Simulation summary

DFT (r2SCAN) run on rhombohedral PbK₄F₆ (R3̄c) finished: average volume of potassium atoms by Bader partitioning = 20.1 Å³, average volume of lead atoms by Bader partitioning = 19.7 Å³, average volume of fluorine atoms by Bader partitioning = 18.0 Å³
DFT (r2SCAN) run on rhombohedral Zn₃Rh₄Ge (R3̄m) finished: average volume of rhodium atoms by Bader partitioning = 15.9 Å³, average volume of zinc atoms by Bader partitioning = 10.4 Å³, average volume of germanium atoms by Bader partitioning = 11.9 Å³